DFT results

dissociation of adsorbed AlH₂(CH₂CHCH₂) into AlH(CH₂CHCH₂)* and H* on Al-terminated NiAl(100) by rev-vdW-DF2 (remark: this method puts whole depositions too far uphill) -> Δ_rE for separately adsorbed species -0.05 eV
amorphous-phase WO₃, reaction W-O + H2O → W-OH + H-O of one molecule with one W-O bond, for one representative 1.83 Å W–O bond, attacked W coordinated by 6 O, leaving O by 2 W, W–O–W angle 112° by r2SCAN+rVV10 (remark: not checked against measurements; a learned potential made the glass; other bonds change too; its cells are open ones, with large voids; the search is unsure in glasses with a metal) -> reactant complex energy with respect to the isolated molecule and the empty glass -1.28 eV
4H-SiC(000-1) with one H per top C atom, after an uptake of 4.1 HF nm⁻², reaction HF(g) → HF(surface, split or whole), 0.98 nm² surface cell by (RPA+rSE)@PBEsol//r2SCAN+rVV10 (remark: r2SCAN+rVV10 missed its lab check on metals; a rebuilt layer, which a real surface needn't reach; on the hexagonally stacked one of this polytype's two terraces) -> average ΔE of reaction over the coverage range from zero to the present coverage -1.23 eV
low-cristobalite SiO₂(101) (single-silanol coverage: 4.9 nm⁻²), band of the bend of OH bonded to Mo and Si (one mode per cell) at the reacting site after the step O-MoOCl3* + H → O-MoOCl2* + HCl (earlier: MoOCl4 binds at O-H and loses Cl as HCl), cell area 1.6 nm² by r2SCAN+rVV10 (remark: such values missed their lab check in r2SCAN+rVV10; the product may have lower forms) -> harmonic wavenumber 1119 cm^-1
Ge(100)-(2×1)-H with singly H-terminated dimer atoms, reaction Ge-H* + WF6 → Ge-F* + WHF5 (ligand's swap with surface hydrogen), 1.28 nm² surface cell by RPBE//r2SCAN+rVV10 (remark: not checked against measurements) -> adsorption energy before reaction (negative if bound) 0.20 eV, E(separated products) − E(separated reactants) 1.16 eV, product-complex energy relative to the separated reactants (products adsorbed, not yet desorbed) 1.34 eV, desorption energy of the gaseous product -0.18 eV
S-decorated O vacancy near the interface of amorphous La₂O₃ on amorphous SiO₂, z = 1.8 Å into amorphous La₂O₃, with z = 0 at interface 1 by HISS (remark: one site in one model; shallow levels aren't counted; the passivant doesn't stay bonded at the defect; the defect moves or rebonds away from this site; includes a wider rearrangement of the stack; a more oxidized form may be more stable; its depth differs with its charge) -> stable charge state at the VBM of amorphous La₂O₃ 6 e, thermodynamically stable charge state for E_F at the a-La₂O₃ CBM 0.00 e
nitrogen loss from adsorbed HfNBr₃ (HfNBr₃* → HfBr₃* + N*) on the Hf/N-terminated HfN(100) slab by harmonic transition-state theory on optB88-vdW//rev-vdW-DF2 (remark: the same calculation in rev-vdW-DF2 missed its lab check on barriers; no saddle, and the path may rise further) -> log10 k_fwd (s⁻¹) at 200 °C -18.2, log10 k_fwd (s⁻¹) at 300 °C -12.8, log10 k_fwd (s⁻¹) at 400 °C -9.0, log₁₀(k_−1/s⁻¹), reverse step, per site with θ = 1 for each reacting adsorbate, T = 300 °C 11.6
non-crystalline In-Zn oxide of metal composition In:Zn = 2:1, In atom (bonded to 6 O; 2.77 Å from the defect) at interstitial H (charge -1; as a hydroxyl; nearest metals Zn at 2.4 Å, In at 2.8 Å, In at 2.9 Å, In at 3.0 Å and In at 3.1 Å) by DFT (r2SCAN) (remark: such values missed their lab check, which had only other elements; a learned potential made the glass; metals trap two of the electrons, and in HSE06 such forms are almost never as stable as charge +1; the sign means little, as η is near 1) -> indium-115 quadrupolar coupling C_Q 289 MHz, quadrupole asymmetry parameter η 0.95